crystal	method	shortest O–Rh bond length between adsorbate and surface [Å]	shortest C–Rh bond length between adsorbate and surface [Å]	maximum O-C bond length within the adsorbate [Å]	maximum C-C bond length within the adsorbate [Å]	maximum C-F bond length within the adsorbate [Å]
CF3C(O)2CC(CF3)O adsorbed on Rh(211)	rev-vdW-DF2	2.02	2.05	1.42	1.58	1.38